Within r²SCAN+rVV10, hydroxylated α-Al2O3(0001), with 15.3 bridging OH per nm², after adsorbing 0.7 HF per nm² (1.37 nm² cell) (remark: a rebuilt layer, which a real surface needn't reach; from a provisional projection) is found to have an ICOHP_avg,before of retained Al–O back bonds for surface Al that ends up bonded to 1 added F of -4.80 eV and a ⟨ICOHP⟩ of intact Al–O backbonds, after modification, surface Al with 1 added F of -4.88 eV.

initially bare wurtzite ZnO(10-10), after adsorbing 0.7 HCl per nm² (1.34 nm² cell) was studied in r²SCAN+rVV10 (remark: from a provisional projection), where its ICOHP_avg,before of retained Zn–O back bonds for surface Zn that ends up bonded to 1 added Cl equals -2.41 eV and its ⟨ICOHP⟩ of intact Zn–O backbonds, after modification, surface Zn with 1 added Cl equals -1.94 eV.

Within r²SCAN+rVV10, a rearranged configuration of clean monoclinic HfO₂(001) after HF adsorption at 2.8 molecules/nm² (1.05 nm^2 surface supercell) (remark: a rebuilt layer, which a real surface needn't reach; from a provisional projection) is found to have an ICOHP_avg,before of retained Hf–O back bonds for surface Hf that ends up bonded to 1 added F of -5.15 eV and a ⟨ICOHP⟩ of intact Hf–O backbonds, after modification, surface Hf with 1 added F of -4.58 eV.

Within r²SCAN+rVV10, rearranged OH-terminated amorphous SiO₂ with 2.8 OH/nm² replaced by Cl (1.45 nm^2 surface supercell) (remark: a rebuilt layer, which a real surface needn't reach; from a provisional projection; one patch of a glass that a learned potential made) is found to have a ⟨ICOHP⟩ of intact Si–O back bonds before modification (lifted surface Si bearing 1 added Cl) of -9.03 eV and a mean ICOHP of unbroken Si–O backbonds after surface modification (lifted surface Si bound to 1 added Cl) of -8.76 eV.

Within r²SCAN+rVV10, an originally bare rutile-type TiO₂(110) slab with 5.2 O nm⁻² removed and 2 Br added in place of each (1.15 nm^2 surface supercell) (remark: a rebuilt layer, which a real surface needn't reach; from a provisional projection; sensitive to the slab's thickness) is found to have an ICOHP_avg,before of retained Ti–O back bonds for surface Ti that ends up bonded to 1 added Br of -4.20 eV and a ⟨ICOHP⟩ of intact Ti–O backbonds, after modification, surface Ti with 1 added Br of -4.75 eV.

hydroxylated monoclinic ZrO₂(1̄11) with 4.5×10¹⁴ bridging OH/cm², after adsorbing 4.5×10¹⁴ HF/cm² (1.33 nm^2 surface supercell) was studied in r²SCAN+rVV10 (remark: a rebuilt layer, which a real surface needn't reach; from a provisional projection), where its ICOHP_avg,before of retained Zr–O back bonds for surface Zr that ends up bonded to 1 added F equals -3.93 eV and its ⟨ICOHP⟩ of intact Zr–O backbonds, after modification, surface Zr with 1 added F equals -3.93 eV.

Within r²SCAN+rVV10, the surface obtained by adsorbing 6.0 HF per nm² on bare a-InGaZnO₄ (1.16 nm^2 surface supercell) (remark: a rebuilt layer, which a real surface needn't reach; from a provisional projection; one patch of a glass that a learned potential made) is found to have an ICOHP_avg,before of retained Ga–O back bonds for surface Ga that ends up bonded to 1 added F of -5.79 eV and a ⟨ICOHP⟩ of intact Ga–O backbonds, after modification, surface Ga with 1 added F of -5.05 eV.

Within r²SCAN+rVV10, the reconstructed clean β-Ga₂O₃(010) surface after adsorption of 5.1 HF molecules per nm² (1.37 nm^2 surface supercell) (remark: a rebuilt layer, which a real surface needn't reach; from a provisional projection) is found to have an ICOHP_avg,before of retained Ga–O back bonds for surface Ga that ends up bonded to 1 added F of -4.67 eV and a ⟨ICOHP⟩ of intact Ga–O backbonds, after modification, surface Ga with 1 added F of -5.14 eV.

pristine rutile SnO₂(110) after adsorption of 0.8 HCl/nm² (1.29 nm^2 surface supercell) was studied in r²SCAN+rVV10 (remark: from a provisional projection; sensitive to the slab's thickness), where its ICOHP_avg,before of retained Sn–O back bonds for surface Sn that ends up bonded to 1 added Cl equals -5.00 eV and its ⟨ICOHP⟩ of intact Sn–O backbonds, after modification, surface Sn with 1 added Cl equals -4.38 eV.